Simulation summary

With B2GP-PLYP-D3(BJ)//ωB97X-D3(BJ), we obtain for the gas-phase dissociative electron attachment e⁻ + Mo(NtBu)2Br2 → Mo(NtBu)2Br⁻ + Br (remark: not checked against measurements) a thermochemical onset at 0 K of 2.36 eV. Calculations on the gas-phase dissociative ionization e⁻ + SeH(tBu) → Se(tBu)⁺ + H + 2 e⁻ with B2GP-PLYP-D3(BJ)//ωB97X-D3(BJ) (remark: not checked against measurements) yield a thermochemical onset at 0 K of 11.49 eV. Calculations on the dissociative attachment of a free electron to ZnClI (gas phase, products ZnCl⁻ and I) with ωB97M-V//ωB97X-D3(BJ) (remark: not checked against measurements) yield a thermochemical onset at 0 K of 1.04 eV. With ωB97M-V//ωB97X-D3(BJ), we obtain for the gas-phase dissociative ionization e⁻ + SnMe(OMe)3 → SnMe(OMe)2 + OCH3⁺ (rearranged) + 2 e⁻ (remark: not checked against measurements) a thermochemical onset at 0 K of 10.43 eV. With PBE0-D3(BJ)//ωB97X-D3(BJ), we obtain for the gas-phase dissociative ionization e⁻ + InMe → In⁺ + CH3 + 2 e⁻ (remark: not checked against measurements) a thermochemical onset at 0 K of 7.97 eV. Calculations on the electron-impact fragmentation of MoO₂Br gas into the cation MoO₂⁺ and the atomic anion Br⁻ with ωB97M-V//ωB97X-D3(BJ) (remark: not checked against measurements) yield a thermochemical onset at 0 K of 9.23 eV. Calculations on the gas-phase electron-impact dissociative ionization VBr₂ + e⁻ → Br⁺ + VBr + 2e⁻ with PBE0-D3(BJ)//ωB97X-D3(BJ) (remark: not checked against measurements) yield a thermochemical onset at 0 K of 15.80 eV. Calculations on the gas-phase ion-pair formation e⁻ + SbH2Me → SbHMe⁺ + H⁻ + e⁻ with PBE0-D3(BJ)//ωB97X-D3(BJ) (remark: not checked against measurements) yield a thermochemical onset at 0 K of 10.19 eV.